formula	system	theory	remark	segregation energy from the fifth atomic plane to a site in the topmost plane that bears an adatom (negative means favourable) [eV]	segregation energy to a threefold site of the outermost atomic layer from the fifth (negative values favor segregation) [eV]	ΔE_seg from the 5th to the 3rd atomic layer (negative favours segregation) [eV]
clean AlN(000-1)-(2×2) surface with Al adatoms	neutral P atom on N's site, 1.00 nm² surface cell	ωB97M-V//r²SCAN+rVV10	r2SCAN+rVV10 missed its lab check	-2.67	-2.00	-1.58